At the HSE06 ΔSCF on r2SCAN geometries level, the Si_Ga–O_i complex in beta-Ga2O3 (space group C2/m, No. 12) (charge -1, on the Ga site with 4 O at 1.84 to 1.87 Å, atom: Ga with 5 O at 1.87 to 1.99 Å, 1.9 Å from the defect) (remark: such values missed their lab check, which had only other elements) shows a ΔEB(Ga 2p) relative to the same site in the perfect lattice of -0.71 eV and a Ga 2p core-level binding energy shift relative to the average over Ga sites in the perfect crystal of -0.66 eV.

According to ωB97X-D3(BJ), gaseous SnH2Et2⁺ (doublet, cation of: diethyldihydridotin) has a lowest Hirshfeld spin population on one ethyl ligand of 0.05 and a highest Hirshfeld spin population on one ethyl ligand of 0.72.

At the transition-state theory on r2SCAN-D4//PBE0-D3(BJ) level, the gas-phase reaction Rh(iPr-amd)(chd) + NH3 → Rh(NH2)(chd) + HiPr-amd (chd: 1,3-cyclohexadiene, iPr-amd: N,N'-diisopropylacetamidinato) (remark: not checked against measurements; the saddle lies below the separated products; the barrier from the reactants' complex may be much higher) shows a log10(k′/s⁻¹), with k′ the pseudo-first-order rate constant at 100 Pa co-reactant and 200 °C of -2.1, a log10(k′/s⁻¹), with k′ the pseudo-first-order rate constant at 100 Pa co-reactant and 300 °C of 0.0 and a log10(k′/s⁻¹), with k′ the pseudo-first-order rate constant at 100 Pa co-reactant and 400 °C of 1.4.

At the r2SCAN + T-matrix and Boltzmann transport level, a vacancy on the Zn sublattice of ZnInGaO4 (space group R3m, No. 160) (ordered model, charge -2, no free-carrier scattering, 1e20 defects/cm³) (remark: this method missed its lab check on dopants that give free carriers; the defect's scattering is probably a little low; the real, disordered material conducts heat much less well; a lower structure may have been missed; this charge state may not be the stable one) shows a κ_lat perpendicular to c at 300 K of 19.9 W/(m·K) and a phonon thermal conductivity parallel to the c-axis at T = 300 K of 15.8 W/(m·K).

At the RPBE + dilute-defect thermodynamics level, the Li_i defect in Al3Li (space group Pm-3m, No. 221) (in an open site, not as a dumbbell, lowest such form found) (remark: not checked against measurements) shows an apparent defect formation energy at 300 °C, stoichiometric composition of 2.14 eV, an effective formation energy at 300 °C with 0.2 at.% excess Al of 2.18 eV and an effective formation energy at 300 °C with 0.2 at.% excess Li of 2.10 eV.

At the DFT-r2SCAN level, the H_i–O_i complex in zincblende SiGe (an ordered alloy, charge -1, Cs symmetry, local vibrational mode: the 2nd highest of 8, shared by the defect's O and H) shows a harmonic vibrational frequency of 939 1/cm, a harmonic vibrational frequency (64-site supercell, single k-point) of 948 1/cm, a harmonic LVM frequency with the defect's ¹⁶O replaced by ¹⁸O of 929 1/cm and a harmonic frequency with one ²⁸Si atom 1.60 Å from the defect's H replaced by ³⁰Si of 938 1/cm.

According to optB88-vdW//r2SCAN+rVV10, the reaction O-H* + HBpin → O-B(pin)* + H2 (HBpin = pinacolborane) on amorphous SiO2 with 4.1 OH per nm² (1.45 nm² cell) (remark: r2SCAN+rVV10 missed its lab check on barriers; one patch of a glass that a learned potential made; the slab has a lower form) has an Ea from the adsorbed state of 1.47 eV and an apparent activation energy relative to the separated reactants of 0.26 eV.

At the r2SCAN on r2SCAN+rVV10 geometries level, a C atom (bonded to 3 H and N; one of 4 alike) of intact adsorbed SiMe2(NMe2)2 on TiN(100) (clean surface) (coverage 0.86 per nm²) shows a ground-state Bader charge of C of 0.28 e and a full span of initial-state C 1s XPS shifts within the set of like atoms (highest − lowest) of 0.09 eV.

According to scalar-relativistic r2SCAN, a single gas-phase pair of neutral S and La atoms (lowest electronic state found, classical scattering by the repulsive part of the potential, by centre-of-mass energy) (remark: not checked against measurements) has a diffusion cross-section Q⁽¹⁾ at E = 100 eV of 4.62 Å², a diffusion cross-section Q⁽¹⁾ at E = 300 eV of 2.77 Å², a diffusion cross-section Q⁽¹⁾ at E = 1000 eV of 1.35 Å² and a diffusion cross-section Q⁽¹⁾ at E = 3000 eV of 0.656 Å².

At the r2SCAN+rVV10 level, zinc blende GaN with Zn on 4.17% of the cation sites and O on 4.17% of the anion sites (stress-free, one quasi-random Ga46Zn2N46O2 cell) (remark: the same calculation in HSE06 missed its lab check) shows a theoretical VBM–CBM gap (counting any defect levels) of 1.99 eV.

At the DFT-r2SCAN level, a Zn atom (bonded to 4 O; to 5 O without the defect; 3.59 Å from the defect) at interstitial H (charge -1; as a hydroxyl; nearest metals Zn at 2.4 Å, Zn at 2.4 Å, Zn at 2.5 Å, In at 2.7 Å and In at 3.0 Å) in amorphous In-Zn oxide (In:Zn = 1:1) (remark: not checked against measurements; a learned potential made the glass; it may ionize in a larger cell; metals trap two of the electrons, and in HSE06 such forms are almost never as stable as charge +1; without the cell's charged background, about 0.2 eV higher per unit of positive charge; with the core hole its sign may differ) shows an initial-state chemical shift of the Zn 1s binding energy from its mean in the defect-free film of 0.23 eV and an initial-state Zn 1s core-level binding energy shift relative to the same atom in the defect-free structure of 0.46 eV.

According to r2SCAN on r2SCAN+rVV10 geometries, a C atom (in C5H13O2Si; bonded to 2 H, C and Si) of reacted Si(nPr)(OMe)3 (split into C5H13O2Si (on Mo) and CH3O (on Mo)) on adsorbate-free Mo(110) (coverage 0.65 per nm²) (remark: other products may be lower) has a ground-state Bader charge of C of -0.76 e, a final-state Bader charge of C, including the core-hole charge of -1.37 e and a Bader electrons gained by the adsorbate upon core-hole creation (overestimates the charge transfer) of 0.60.

At the r2SCAN+rVV10 level, the reaction Si-O + H2 → Si-H + H-O of one molecule with one Si-O bond in porous organosilicate glass (SiCOH) with two methyl groups to three Si (modelled as Si27C18O45H54) (at one 1.63 Å bond picked as typical, with the attacked Si bonded to 3 O and 1 C, and the leaving O to 2 Si at an angle of 133° to the bond, with the molecule beside it, before it reacts) (remark: the glass is a bond-switching model) shows a QTAIM charge of the attacked Si center of 3.15 e, an AIM charge on the departing oxygen atom of -1.64 e, a partial charge (Bader) on the attacking H of the molecule of 0.00 e and a Bader effective charge of the H atom that undergoes transfer of 0.00 e.

According to rev-vdW-DF2, CH3OH* dissociation into CH3* and OH* on Ru(10-15) (remark: a lower path, on which other bonds change too, may exist) has a stretched C-O bond length in the TS geometry (bond breaking) of 2.01 Å, an abs(ν_imag) at the TS, rigid slab of 567 1/cm, a q_ads(TS), net Bader charge of -0.26 e and a zero-point energy correction to the forward activation energy of -0.18 eV.

According to r2SCAN+rVV10, atomic Cl adsorbed on bare IrO2(110) (coverage 0.83 per nm²) (remark: the thin slab distorts) has a distortion energy of the surface on adsorption of 0.21 eV, an interaction energy of the deformed adsorbate and surface of -3.69 eV, a nonlocal dispersion contribution to the adsorption energy of -0.18 eV, an adsorption-induced change in zero-point energy of 0.04 eV and a maximum harmonic frequency of the adsorbate of 369 1/cm.

According to scalar-relativistic r2SCAN, a single gas-phase pair of neutral Li and Sc atoms (lowest electronic state found, spin-unrestricted) (remark: spin-contaminated, so the true ground state's may differ) has a net unpaired electron count at an internuclear distance of 2 Å of 2, a net unpaired electron count at an internuclear distance of 2.2 Å of 2 and a net unpaired electron count at an internuclear distance of 2.4 Å of 2.

According to PBEsol (partly with r2SCAN force constants) + T-matrix and Boltzmann transport, the N_Si defect in Si (charge +1, no free-carrier scattering, 1e20 defects/cm³) (remark: the same calculation in r2SCAN missed its lab check on dopants that give free carriers) has an average defect scattering rate of 1 THz phonons from the force-constant difference alone of 0.013 ns⁻¹, an average defect scattering rate of 1.5 THz phonons from the force-constant difference alone of 0.078 ns⁻¹, an average defect scattering rate of 2 THz phonons from the force-constant difference alone of 0.33 ns⁻¹, an average defect scattering rate of 3 THz phonons from the force-constant difference alone of 8.5 ns⁻¹, an average defect scattering rate of 4 THz phonons from the force-constant difference alone of 60 ns⁻¹ and an average defect scattering rate of 6 THz phonons from the force-constant difference alone of 94 ns⁻¹.

At the PBE0-D3(BJ)//ωB97X-D3(BJ) level, the gas-phase dissociative ionization e⁻ + 2-C4F6 → CF3CC⁺ (rearranged) + CF3 + 2 e⁻ (parent molecule: hexafluoro-2-butyne) shows a thermochemical threshold at 0 K of 15.26 eV.

According to LC-ωPBE-D3(BJ)/SMD//B3LYP-D4, the aqueous cleavage of the Si-O bond of Si(C2H5)(OH)2-OSiH3 (a cluster model of a low-k film or a silane's monolayer) by water (3 further explicit waters, in pure water, associative path) (remark: this method missed its lab check; in ωB97M-V/SMD it lies below a neighboring minimum, so is no barrier from that side) has a G_rel of the 1st TS (Si–O formation with 2-fold H transfer, 25 °C, separated reactants as reference) of 105.0 kJ/mol and a Gibbs free energy of TS2 (Si–O bond cleavage with H transfer) relative to the separated reactants at 25 °C of 107.0 kJ/mol.

At the scalar-relativistic r2SCAN level, an isolated pair of neutral P and Ba atoms (lowest electronic state found, spin-unrestricted) shows a net unpaired electron count at an internuclear distance of 0.35 Å of 1, a net unpaired electron count at an internuclear distance of 0.4 Å of 1, a net unpaired electron count at an internuclear distance of 0.45 Å of 3, a net unpaired electron count at an internuclear distance of 0.5 Å of 3, a net unpaired electron count at an internuclear distance of 0.6 Å of 1 and a net unpaired electron count at an internuclear distance of 0.7 Å of 3.

According to LAK on r2SCAN geometries, an In atom (neighbours O at 2.04, 2.08, 2.19, 2.21 and 2.23 Å; nearest metal Ga at 3.11 Å; 4.12 Å from the defect) at interstitial H (charge 0; as H on metal; nearest metals Zn at 1.7 Å, In at 2.2 Å, In at 2.8 Å, In at 3.0 Å and Ga at 3.2 Å) in a-In–Ga–Zn–O with cation ratio In:Ga:Zn = 10:1:1 (remark: a learned potential made the glass; the structure isn't a minimum in HSE06; this form is never the stable one in HSE06) has a s-orbital spin population in the atom's PAW sphere of -0.003 electrons, an atomic p spin population (PAW sphere) of 0.000 electrons and a l = 2 spin population in the atom's PAW augmentation sphere of 0.004 electrons.

According to r2SCAN+rVV10, the reaction Si-N + H2 → Si-H + H-N of one molecule with one Si-N bond in silicon-rich amorphous SiN:H containing 13 at.% hydrogen (modeled as Si52N56H16) (at one 1.79 Å bond picked for a low transition state, with the attacked Si bonded to 2 N and 2 Si, and the leaving N to 3 Si at angles of 112° and 115° to the bond) (remark: this method missed its lab check on reaction energies; the glass is a bond-switching model; the attacked bond doesn't fully break) has an overall reaction energy from the free gas molecule and guest-free glass to the product (negative if downhill) of 0.66 eV.

According to r2SCAN+rVV10, H2S adsorbed on bare anatase TiO2(001) (coverage 0.78 per nm², intact) (remark: the real surface's reconstruction is left out; at best metastable, as a reacted form is lower in r2SCAN+rVV10; a bond of the surface opens) has a shortest interfacial S-Ti bond, adsorbate S to substrate Ti of 2.61 Å and a largest change in S-H bond length on adsorption of 0.010 Å.

At the r2SCAN-D4//ωB97X-D3(BJ) level, neutral loss of OH on electron ionization of gaseous SeO(OH)2 (products: SeO(OH)⁺ + OH + 2 e⁻) (remark: not checked against measurements) shows a thermochemical threshold at 0 K of 11.81 eV.

At the DFT-r2SCAN level, regular Al-O bonding site near the all-amorphous interface of Al2O3 on InGa3Zn2O8 (0.8 Å into the amorphous Al2O3 from interface 2, total charge 0, reaction: Al-O + H2 → Al-H + H-O) (remark: one path at one site in one model; not checked against measurements) shows a ΔE‡ (forward) of 0.28 eV, an activation energy of the reverse reaction of 0.14 eV and an energy change of the reaction (products minus reactants) of 0.14 eV.

According to PBE0-D3(BJ)/SMD//B3LYP-D4 with 12 explicit outer waters, the one-electron reduction of [Co(OH)2(H2O)4]⁺ to [Co(OH)(H2O)5]⁺ with uptake of one H⁺ in water (remark: the method's mean absolute error on like measurements is 0.19 V) has a standard potential E° vs. SHE of 1.99 V.

According to r2SCAN+rVV10, wurtzite GaN with 8.33% Sr and 8.33% Sn on the cation sublattice (stress-free, one quasi-random Ga40Sr4Sn4N48 cell, uniform polarization reversal through the layered hexagonal structure) (remark: this method missed its lab check; real films switch at far lower fields) has an intrinsic Ec from the steepest slope of the path (forward) of 39.0 MV/cm and a homogeneous-switching coercive field from the path's steepest slope, backward of 36.2 MV/cm.

At the LAK on r2SCAN geometries level, an O atom (bonded to 4 In; 4.00 Å from the defect) at an O vacancy holding two H (charge 0; as two H on metals; the missing O was bonded to 4 In; nearest metals In at 2.1 Å, In at 2.2 Å, In at 2.7 Å, In at 3.0 Å and In at 3.5 Å) in amorphous indium zinc oxide with an atomic In:Zn ratio of 2:1 (remark: such values missed their lab check; a learned potential made the glass; the structure isn't a minimum in HSE06) shows an oxygen-17 quadrupolar coupling C_Q of 1.77 MHz.

At the HSE06-D3(BJ)//r2SCAN+rVV10 level, the reaction La* + 3 F* + 2 SiH4(g) → La vacancy + LaH2F(g) + 2 SiH3F(g) at a top La atom (originally bonded to 9 F) on LaF3(0001) slab (1.33 nm² cell) (remark: r2SCAN+rVV10 missed its lab check on which materials etch) shows an overall reaction energy per atom removed of 8.58 eV.

According to r2SCAN+rVV10, Hf(NMe2)4 adsorbed on β-Si3N4(0001) with 6.0 NH2 and 6.0 NH per nm² (coverage 0.67 per nm², intact) has a total Bader charge summed over the adsorbate atoms, net of nuclear charge of 0.02 e and a vacuum level shift upon adsorption of -0.05 eV.

According to HSE06 on r2SCAN+rVV10 geometries, rocksalt-structured AlN with 16.7% of its cation sites taken by Mg and 16.7% by Si (stress-free, one quasi-random Al32Mg8Si8N48 cell) (remark: this method missed its lab check) has a theoretical VBM–CBM gap (counting any defect levels) of 5.05 eV.

At the r2SCAN+rVV10 on rescaled PBEsol geometries level, the (3 -1 1) surface of RuAl (space group Pm-3m) (unreconstructed, vicinal to Al-ended (100), lowest-energy edge termination in PBEsol at midway chemical potentials, whose least coordinated atom is Al with 6 neighbours, stoichiometric) (remark: not checked against measurements) shows an electron work function of 4.19 eV.